Computed values

HSEsol gives Sr2NaSiCl (P4mm) a computed bandgap of 0.00 eV.